First-principles data

When RuO4 adsorbed on a full inhibitor layer of octylphosphonic acid (bound by OctPO3H2 + OH* → PC8H18O3* + H2O; 4.1 per nm²) on amorphous SiO2 surface with an OH density of 4.1 nm⁻² (supercell area of 1.45 nm²) is calculated with transition-state theory on optB88-vdW//r2SCAN+rVV10 (remark: not checked against measurements; one patch of a glass that a learned potential made; the slab has a lower form; with estimated vibrations), the molecular desorption activation energy from the local Arrhenius slope at 250 °C is 0.55 eV, the log10 of the rate constant for non-dissociative desorption in s⁻¹ at 150 °C is 8.8, the log10 of the rate constant for non-dissociative desorption in s⁻¹ at 250 °C is 10.1 and the log10 of the rate constant for non-dissociative desorption in s⁻¹ at 350 °C is 10.9.
We ran transition-state theory on HSE06-D3(BJ)//r2SCAN+rVV10 on butanethiol adsorbed on amorphous Si3N4 with 4.3 F and 4.3 NH per nm² (1.16 nm² cell) (remark: not checked against measurements; one patch of a glass that a learned potential made; the slab has a lower form) and found that its molecular desorption activation energy from the local Arrhenius slope at 250 °C is 0.68 eV, its log10 of the rate constant for non-dissociative desorption in s⁻¹ at 150 °C is 8.6, its log10 of the rate constant for non-dissociative desorption in s⁻¹ at 250 °C is 10.2, its log10 of the rate constant for non-dissociative desorption in s⁻¹ at 350 °C is 11.2 and its log10 of the rate constant for non-dissociative desorption in s⁻¹ at 450 °C is 11.9.
When HfCl4 adsorbed on a full inhibitor layer of acetylacetone (enol) (bound by Hacac → C5H7O2* + ½ H2; 2.5 per nm²), less one molecule per cell, on bare Ru(0001) (1.57 nm² cell) is calculated with transition-state theory on r2SCAN+rVV10 (remark: not checked against measurements; with estimated vibrations), the molecular desorption activation energy from the local Arrhenius slope at 250 °C is 1.53 eV, the log10 of the frequency factor for molecular desorption in s⁻¹ at 250 °C is 17.6, the log10 of the rate constant for non-dissociative desorption in s⁻¹ at 150 °C is -0.6, the log10 of the rate constant for non-dissociative desorption in s⁻¹ at 250 °C is 2.9 and the log10 of the rate constant for non-dissociative desorption in s⁻¹ at 350 °C is 5.2.
We ran transition-state theory on HSE06-D3(BJ)//r2SCAN+rVV10 on SiH3Cl adsorbed on amorphous Al2O3 surface with an OH density of 7.2 nm⁻² (supercell area of 1.11 nm²) (remark: not checked against measurements; includes a surface proton's move; one patch of a glass that a learned potential made; the slab has a lower form) and found that its molecular desorption activation energy from the local Arrhenius slope at 250 °C is 1.02 eV, its log10 of the rate constant for non-dissociative desorption in s⁻¹ at 150 °C is 4.8, its log10 of the rate constant for non-dissociative desorption in s⁻¹ at 250 °C is 7.2, its log10 of the rate constant for non-dissociative desorption in s⁻¹ at 350 °C is 8.7 and its log10 of the rate constant for non-dissociative desorption in s⁻¹ at 450 °C is 9.8.
We ran transition-state theory on r2SCAN+rVV10 on (cyclopentadienyl)tris(dimethylamido)hafnium adsorbed on a full inhibitor layer of C6H6 (bound by C6H6 → C6H5* + ½ H2; 2.7 per nm²) on pristine W(110) (supercell area of 1.48 nm²) (remark: not checked against measurements; with estimated vibrations) and found that its molecular desorption activation energy from the local Arrhenius slope at 250 °C is 0.80 eV, its log10 of the frequency factor for molecular desorption in s⁻¹ at 250 °C is 19.1, its log10 of the rate constant for non-dissociative desorption in s⁻¹ at 150 °C is 9.6, its log10 of the rate constant for non-dissociative desorption in s⁻¹ at 250 °C is 11.4 and its log10 of the rate constant for non-dissociative desorption in s⁻¹ at 350 °C is 12.6.
When tetrakis(dimethylamido)molybdenum adsorbed on a full inhibitor layer of bis(dimethylamino)dimethylsilane (bound by SiMe2(NMe2)2 → SiC6H17N2* + ½ H2; 2.0 per nm²), less one molecule per cell, on pristine Mo(110) (supercell area of 1.54 nm²) is calculated with transition-state theory on r2SCAN+rVV10 (remark: not checked against measurements; the inhibitors move aside, over an unknown barrier; with estimated vibrations), the molecular desorption activation energy from the local Arrhenius slope at 250 °C is 1.72 eV, the log10 of the frequency factor for molecular desorption in s⁻¹ at 250 °C is 22.3, the log10 of the rate constant for non-dissociative desorption in s⁻¹ at 150 °C is 1.8, the log10 of the rate constant for non-dissociative desorption in s⁻¹ at 250 °C is 5.7 and the log10 of the rate constant for non-dissociative desorption in s⁻¹ at 350 °C is 8.4.
When trichloro(cyclopentadienyl)hafnium adsorbed on a full inhibitor layer of (dimethylamino)trimethylsilane (bound by SiMe3(NMe2) + H* → SiC3H9* + C2H7N; 2.5 per nm²), less one molecule per cell, on amorphous HfO2 surface with an OH density of 6.7 nm⁻² (supercell area of 1.19 nm²) is calculated with transition-state theory on HSE06-D3(BJ)//r2SCAN+rVV10 (remark: not checked against measurements; one patch of a glass that a learned potential made; with estimated vibrations), the molecular desorption activation energy from the local Arrhenius slope at 250 °C is 1.54 eV, the log10 of the rate constant for non-dissociative desorption in s⁻¹ at 150 °C is 1.6, the log10 of the rate constant for non-dissociative desorption in s⁻¹ at 250 °C is 5.1 and the log10 of the rate constant for non-dissociative desorption in s⁻¹ at 350 °C is 7.5.
We ran transition-state theory on r2SCAN+rVV10 on HfCl4 adsorbed on a full inhibitor layer of hexafluoroacetylacetone (enol) (bound by Hhfac → C5HO2F6* + ½ H2; 2.7 per nm²), less one molecule per cell, on pristine Cu(111) (supercell area of 1.48 nm²) (remark: not checked against measurements; with estimated vibrations) and found that its molecular desorption activation energy from the local Arrhenius slope at 250 °C is 1.18 eV, its log10 of the frequency factor for molecular desorption in s⁻¹ at 250 °C is 16.8, its log10 of the rate constant for non-dissociative desorption in s⁻¹ at 150 °C is 2.8, its log10 of the rate constant for non-dissociative desorption in s⁻¹ at 250 °C is 5.5 and its log10 of the rate constant for non-dissociative desorption in s⁻¹ at 350 °C is 7.3.
When MoCl5 adsorbed on a full inhibitor layer of benzotriazole (bound by benzotriazole → C6H4N3* + ½ H2; 5.0 per nm²), less one molecule per cell, on bare TiN(100) slab (supercell area of 1.78 nm²) is calculated with transition-state theory on r2SCAN+rVV10 (remark: not checked against measurements; it binds more strongly between the inhibitors; its electronic state is in doubt; the adsorbed precursor is ionized, so this holds only at about one per cell; with estimated vibrations), the molecular desorption activation energy from the local Arrhenius slope at 400 °C is 1.03 eV, the log10 of the frequency factor for molecular desorption in s⁻¹ at 400 °C is 16.8, the log10 of the rate constant for non-dissociative desorption in s⁻¹ at 250 °C is 6.9, the log10 of the rate constant for non-dissociative desorption in s⁻¹ at 400 °C is 9.2 and the log10 of the rate constant for non-dissociative desorption in s⁻¹ at 550 °C is 10.6.